DFT results

At the PBEsol level, BaSrAuSb in F-43m shows a bulk modulus B0 of 40 GPa.